Computed values

Formula  System  Method  Remark  Result
V on Ru's site in amorphous Ru37Ta37N26  mean over sites  PBEsol on r2SCAN geometries  not checked against measurements; a learned potential made the glass; only 1 site gave a value; sites were chosen for an easy hop of the host's atom  impurity–vacancy binding energy with a neighboring V_Ru (positive values mean attraction) 0.42 eV; Q − Q_self for the vacancy hop, with Ru as the self-diffusing atom (barrier difference less binding) -1.14 eV
amorphous Ru70Ta30 with one Ru atom replaced by Pd  site average  PBEsol on r2SCAN geometries  not checked against measurements; a learned potential made the glass; sites were chosen for an easy hop of the host's atom  impurity–vacancy binding energy with a neighboring V_Ru (positive values mean attraction) 0.16 eV; barrier to jump into a neighbouring Ru vacancy 0.24 eV
amorphous Ru50Ti50 with one Ru atom replaced by P  site average  PBEsol on r2SCAN geometries  not checked against measurements; a learned potential made the glass; sites were chosen for an easy hop of the host's atom  impurity–vacancy binding energy with a neighboring V_Ru (positive values mean attraction) 0.09 eV; barrier to jump into a neighbouring Ru vacancy 0.47 eV
Ti on Ru's site in amorphous Ru46W28N26  mean over sites  PBEsol on r2SCAN geometries  not checked against measurements; a learned potential made the glass; some hops don't start from their lowest state; some hops differ from the host atom's; only 2 sites gave a value; sites were chosen for an easy hop of the host's atom  impurity–vacancy binding energy with a neighboring V_Ru (positive values mean attraction) 0.31 eV